First-principles data

When ruthenium-99 Mössbauer spectra of TaFeRuGa (space group F-43m, No. 216) is calculated with r²SCAN, the Ru Mössbauer shift δ (w.r.t. Ru metal) is -0.23 mm/s and the quadrupole coupling eQV_zz at the Ru site is 0.00 mm/s.

When ruthenium-99 Mössbauer spectra of Zr2RuAg (space group P4/mmm, No. 123) is calculated with r²SCAN, the Ru Mössbauer shift δ (w.r.t. Ru metal) is 0.04 mm/s, the quadrupole coupling eQV_zz at the Ru site is -0.05 mm/s, the ruthenium electric field gradient (Vzz) is -0.61 ×10²¹ V/m² and the η of the EFG at Ru is 0.00.

When ruthenium-99 Mössbauer spectra of Zr6RuN (space group P-1, No. 2) is calculated with r²SCAN, the Ru Mössbauer shift δ (w.r.t. Ru metal) is 0.10 mm/s, the quadrupole coupling eQV_zz at the Ru site is 1.02 mm/s, the ruthenium electric field gradient (Vzz) is 13.1 ×10²¹ V/m² and the η of the EFG at Ru is 0.06.

We ran r²SCAN on ruthenium-99 Mössbauer spectra of Hf3TcRu2 (space group P4/mmm, No. 123) and found that its Ru Mössbauer shift δ (w.r.t. Ru metal) is -0.10 mm/s, its quadrupole coupling eQV_zz at the Ru site is -0.15 mm/s, its ruthenium electric field gradient (Vzz) is -1.97 ×10²¹ V/m² and its η of the EFG at Ru is 0.00.

We ran r²SCAN on ruthenium-99 Mössbauer spectra of SrNbRuAs2 (space group I-4m2, No. 119) and found that its Ru Mössbauer shift δ (w.r.t. Ru metal) is -0.50 mm/s, its quadrupole coupling eQV_zz at the Ru site is 0.68 mm/s, its ruthenium electric field gradient (Vzz) is 8.80 ×10²¹ V/m² and its η of the EFG at Ru is 0.00.

When ruthenium-99 Mössbauer spectra of GdRuO3 (space group Pnma, No. 62) is calculated with r²SCAN, the Ru Mössbauer shift δ (w.r.t. Ru metal) is -0.59 mm/s, the quadrupole coupling eQV_zz at the Ru site is -0.93 mm/s, the ruthenium electric field gradient (Vzz) is -12.0 ×10²¹ V/m² and the η of the EFG at Ru is 0.68.

When ruthenium-99 Mössbauer spectra of CaCu3MnRu3O12 (space group R-3, No. 148) is calculated with r²SCAN, the Ru Mössbauer shift δ (w.r.t. Ru metal) is -0.22 mm/s, the quadrupole coupling eQV_zz at the Ru site is 0.20 mm/s, the ruthenium electric field gradient (Vzz) is 2.59 ×10²¹ V/m² and the η of the EFG at Ru is 0.79.

We ran r²SCAN on the 99Ru Mössbauer spectrum of MgRuIn2 (space group Cmcm) and found that its Ru Mössbauer shift δ (w.r.t. Ru metal) is -0.58 mm/s, its quadrupole coupling eQV_zz at the Ru site is 0.17 mm/s, its ruthenium electric field gradient (Vzz) is 2.25 ×10²¹ V/m² and its η of the EFG at Ru is 0.42.

We ran r²SCAN on ruthenium-99 Mössbauer spectra of Ac2RuO5 (space group I4/m, No. 87) and found that its Ru Mössbauer shift δ (w.r.t. Ru metal) is 0.20 mm/s, its quadrupole coupling eQV_zz at the Ru site is 2.26 mm/s, its ruthenium electric field gradient (Vzz) is 29.1 ×10²¹ V/m² and its η of the EFG at Ru is 0.00.

We ran r²SCAN on the 99Ru Mössbauer spectrum of SrCu3Ru4O12 (space group Im-3) and found that its Ru Mössbauer shift δ (w.r.t. Ru metal) is -0.36 mm/s, its quadrupole coupling eQV_zz at the Ru site is 0.02 mm/s, its ruthenium electric field gradient (Vzz) is 0.24 ×10²¹ V/m² and its η of the EFG at Ru is 0.00.

We ran r²SCAN on ruthenium-99 Mössbauer spectra of RuPt4 (space group I4/m, No. 87) and found that its Ru Mössbauer shift δ (w.r.t. Ru metal) is -0.39 mm/s, its quadrupole coupling eQV_zz at the Ru site is -0.04 mm/s, its ruthenium electric field gradient (Vzz) is -0.48 ×10²¹ V/m² and its η of the EFG at Ru is 0.00.

When ruthenium-99 Mössbauer spectra of ScCo4Ru (space group F-43m, No. 216) is calculated with r²SCAN, the Ru Mössbauer shift δ (w.r.t. Ru metal) is -0.20 mm/s and the quadrupole coupling eQV_zz at the Ru site is 0.00 mm/s.

We ran r²SCAN on the 99Ru Mössbauer spectrum of LaRuH5 (space group P21/m) and found that its Ru Mössbauer shift δ (w.r.t. Ru metal) is -0.34 mm/s, its quadrupole coupling eQV_zz at the Ru site is -0.69 mm/s, its ruthenium electric field gradient (Vzz) is -8.86 ×10²¹ V/m² and its η of the EFG at Ru is 0.37.

We ran r²SCAN on ruthenium-99 Mössbauer spectra of LiMg4Ru2H13 (space group P6_3/mmc, No. 194) and found that its Ru Mössbauer shift δ (w.r.t. Ru metal) is -0.10 mm/s, its quadrupole coupling eQV_zz at the Ru site is 0.01 mm/s, its ruthenium electric field gradient (Vzz) is 0.152 ×10²¹ V/m² and its η of the EFG at Ru is 0.00.

When the 99Ru Mössbauer spectrum of Zr6RuBr15 (space group Im-3m) is calculated with r2SCAN+rVV10, the Ru Mössbauer shift δ (w.r.t. Ru metal) is 0.75 mm/s and the quadrupole coupling eQV_zz at the Ru site is 0.00 mm/s.

When ruthenium-99 Mössbauer spectra of ZrTi4Ru (space group C2/m, No. 12) is calculated with r²SCAN, the Ru Mössbauer shift δ (w.r.t. Ru metal) is 0.18 mm/s, the quadrupole coupling eQV_zz at the Ru site is 0.38 mm/s, the ruthenium electric field gradient (Vzz) is 4.89 ×10²¹ V/m² and the η of the EFG at Ru is 0.89.

We ran r²SCAN on ruthenium-99 Mössbauer spectra of ZrRuGa5 (space group P4/mmm, No. 123) and found that its Ru Mössbauer shift δ (w.r.t. Ru metal) is -0.39 mm/s, its quadrupole coupling eQV_zz at the Ru site is 0.10 mm/s, its ruthenium electric field gradient (Vzz) is 1.29 ×10²¹ V/m² and its η of the EFG at Ru is 0.00.

We ran r²SCAN on ruthenium-99 Mössbauer spectra of Ba2NiRuO6 (space group Fm-3m, No. 225) and found that its Ru Mössbauer shift δ (w.r.t. Ru metal) is 0.19 mm/s and its quadrupole coupling eQV_zz at the Ru site is 0.00 mm/s.

When ruthenium-99 Mössbauer spectra of RuOF2 (space group Pca2_1, No. 29) is calculated with r2SCAN+rVV10, the Ru Mössbauer shift δ (w.r.t. Ru metal) is -0.32 mm/s, the quadrupole coupling eQV_zz at the Ru site is 0.70 mm/s, the ruthenium electric field gradient (Vzz) is 9.06 ×10²¹ V/m² and the η of the EFG at Ru is 0.27.

When ruthenium-99 Mössbauer spectra of YbRu2Al10 (space group Cmcm, No. 63) is calculated with r²SCAN, the Ru Mössbauer shift δ (w.r.t. Ru metal) is -0.32 mm/s, the quadrupole coupling eQV_zz at the Ru site is 0.22 mm/s, the ruthenium electric field gradient (Vzz) is 2.89 ×10²¹ V/m² and the η of the EFG at Ru is 0.47.

When ruthenium-99 Mössbauer spectra of VRu3 (space group P6_3/mmc, No. 194) is calculated with r²SCAN, the Ru Mössbauer shift δ (w.r.t. Ru metal) is 0.08 mm/s, the quadrupole coupling eQV_zz at the Ru site is 0.10 mm/s, the ruthenium electric field gradient (Vzz) is 1.23 ×10²¹ V/m² and the η of the EFG at Ru is 0.70.

When ruthenium-99 Mössbauer spectra of La4RuAg3 (space group P4/mmm, No. 123) is calculated with r²SCAN, the Ru Mössbauer shift δ (w.r.t. Ru metal) is 0.03 mm/s.

When ruthenium-99 Mössbauer spectra of CoRuP (space group Pnma, No. 62) is calculated with r²SCAN, the Ru Mössbauer shift δ (w.r.t. Ru metal) is -0.64 mm/s, the quadrupole coupling eQV_zz at the Ru site is -0.34 mm/s, the ruthenium electric field gradient (Vzz) is -4.41 ×10²¹ V/m² and the η of the EFG at Ru is 0.79.

When ruthenium-99 Mössbauer spectra of LaRuPdGe2 (space group I-4m2, No. 119) is calculated with r²SCAN, the Ru Mössbauer shift δ (w.r.t. Ru metal) is -0.51 mm/s, the quadrupole coupling eQV_zz at the Ru site is -0.41 mm/s, the ruthenium electric field gradient (Vzz) is -5.36 ×10²¹ V/m² and the η of the EFG at Ru is 0.00.